| Compound | Space group | Functional | Result |
|---|---|---|---|
| Rh4ThB4 | #137 | DFT-r2SCAN | average volume per atom 12 Å³/atom |
| GaNi6La2Si | #12 | DFT-r2SCAN | zz component of the La electric-field-gradient tensor in its principal axis system -5.00 ×10²¹ V/m²; La-site field-gradient asymmetry parameter 0.61; magnitude of e²qQ/h at the La site 24.9 MHz; frequency of the uppermost La NQR line 5.13 MHz; zz component of the Ga electric-field-gradient tensor in its principal axis system -9.03 ×10²¹ V/m²; Ga-site field-gradient asymmetry parameter 0.39 |
| BaSiAs2O8 | #12 | DFT-r2SCAN | electron DOS mass m_de 0.49 m₀; effective density of states in the conduction band at 300 K 8.5e+18 cm⁻³; energy separation to the next conduction band 1.50 eV; hole effective mass m_p* 2.4 m₀; valence-band density-of-states effective mass 6.1 m₀; effective density of states in the valence band at 300 K 3.8e+20 cm⁻³ |
| Ga3Pd2Sr2 | #12 | DFT-r2SCAN | Pd 4d electron count per atom (filled states) 9.4; DOS-weighted average of E − E_F over occupied Pd 4d states -3.42 eV; Ga 4s electron count per atom (filled states) 1.3; DOS-weighted average of E − E_F over occupied Ga 4s states -6.28 eV; Ga 4p electron count per atom (filled states) 2.4; DOS-weighted average of E − E_F over occupied Ga 4p states -2.60 eV |
| Y2Cu7Ga3 | P2/m | DFT-r2SCAN | N(E_F) 0.38 per eV per atom |
| CuRu5Y6 | #65 | DFT-r2SCAN | zz component of the Cu electric-field-gradient tensor in its principal axis system 1.25 ×10²¹ V/m²; Cu-site field-gradient asymmetry parameter 0.05; magnitude of e²qQ/h at the Cu site 6.64 MHz; frequency of the uppermost Cu NQR line 3.32 MHz |
| ZnNpF6·3H2O | C2/c | r2SCAN+U | Np spin moment magnitude (with SOC) 2.49 μ_B |
| InMgBa | #129 | DFT-r2SCAN | zz component of the Ba electric-field-gradient tensor in its principal axis system 3.37 ×10²¹ V/m²; Ba-site field-gradient asymmetry parameter 0.00; magnitude of e²qQ/h at the Ba site 19.3 MHz; frequency of the uppermost Ba NQR line 9.63 MHz; zz component of the Mg electric-field-gradient tensor in its principal axis system 0.09 ×10²¹ V/m²; Mg-site field-gradient asymmetry parameter 0.00 |